Computed values

Al1 O4 W1 [#12], chlorine atom occupying an oxygen lattice site (Cl_O), site 4i at 0.1 0 0.8 by r²SCAN with HSE06 band edges (remark: further charges may be stable) → transition level above valence band (+1/0) 1.52 eV, transition level below conduction band (+1/0) 0.82 eV
A15 Mo3Pt [Pm-3n], (100) surface, ending in half a plane of Mo over Mo2Pt by r2SCAN → tensile surface stress averaged over directions 2.6 N/m